formula, case, functional, remark, result
gas-phase reaction MgCp(NEtMe) → MgCp + NEtMe, -, PBE0-D3(BJ), -, "interatomic distance from magnesium to the nitrogen atom of the leaving ligand in the reactant 1.904 Å; cumulative Wiberg-Mayer bond order of the leaving ligand to the remaining fragment 0.42; relaxed force constant of the cleaved bond, before cleavage 252 N/m; q_Bader(LG), reactant (LG = leaving group) -0.84 e; vertical electronic dissociation energy (unrelaxed fragments) 280 kJ mol⁻¹"
non-crystalline SiO2 with 4.1 surface OH groups per square nanometer, "reaction O-H* + MoO2Cl2 → O-MoO2Cl* + HCl at a full inhibitor layer of tris(dimethylamino)(methyl)silane (bound by SiMe(NMe2)3 + H* → SiC5H15N2* + C2H7N; 1.4 per nm²), less one molecule per cell,, 1.45 nm² cell", rev-vdW-DF2//r²SCAN+rVV10, not checked against measurements; one patch of a glass that a learned potential made; the slab has a lower form, transition-state energy referenced to the reactants at infinite separation 0.03 eV; activation energy Ea referenced to the adsorbed state 0.69 eV; E(adsorbed products) − E(separated reactants) -0.52 eV; reaction energy between isolated reactants and isolated products 0.00 eV